Calculations on MgY2SiN4 [I-42m, tetragonal] with PBEsol yield a hole mass (harmonic mean over directions) of 1.495 m_e, a shear modulus (Hill average) of 30.99 GPa, a Young's modulus (Hill average) of 85.71 GPa, an elastic constant C11 of 184.7 GPa and an elastic constant C12 of 95.23 GPa.

With LDA, we obtain for TiV2N [P4/nmm, tetragonal] a calculated band gap of 0.00 eV.

Calculations on InSiTe3 [R-3, rhombohedral] with DD-r2SCANH yield a calculated band gap of 1.43 eV.

Calculations on B2AsP [Cm, monoclinic] with LDA yield a volume of 12.3 Å³ per atom.

With HSE06, we obtain for Ra2CdSeO6 [Fm-3m, cubic] (remark: without LO-TO splitting) a highest zone-center phonon of 689 cm⁻¹.

Calculations on NiMo3Se8 [R-3, rhombohedral] with PBEsol yield a bulk modulus of 113 GPa.

With PBEsol+D3(BJ), we obtain for SnGeS4 [Pc] a volume of 22.8 Å³ per atom.

With MACE-MPA-0 (machine-learned potential), we obtain for Zr2PdIrCu2In2 [P-4m2, tetragonal] a lowest optical phonon at the zone centre (negative if imaginary) of -29.04 cm⁻¹.

With LDA, we obtain for AlRhF6 [R-3, rhombohedral] a mean electronic relative permittivity of 3.024, a long-wavelength refractive index (mean over directions) of 1.739 and a birefringence (extraordinary less ordinary index) of 0.073.

Calculations on zinc-blende InSb [F-43m] (+1% biaxial strain in the (001) plane) with PBEsol yield a mean lattice thermal conductivity at 300 K of 13.41 W/(m K), a lattice thermal conductivity across the c axis at 300 K of 13.51 W/(m K), a lattice thermal conductivity along the c axis at 300 K of 13.20 W/(m K) and a mean lattice thermal conductivity at 300 K with a single isotope of each element of 13.48 W/(m K). Experiment gives InSb (F-43m) a thermal conductivity of 18 W/(m K) (1e+17 carriers per cm³, 273 K, n-type). Experiment gives unstrained InSb (zincblende, F-43m) a thermal conductivity of 18 W/(m K) (298 K).

With PET-MAD-S 1.6 (machine-learned potential), we obtain for Mg4TeO3 [P6_3mc, hexagonal] a volume of 16.0 Å³ per atom.

With PBEsol, we obtain for SrLa2CSn [P4/mmm, tetragonal] a density of states within about 0.4 eV of the Fermi level of 0.390 states/eV per atom and a highest zone-centre vibration of the computed cell of 416.3 cm⁻¹.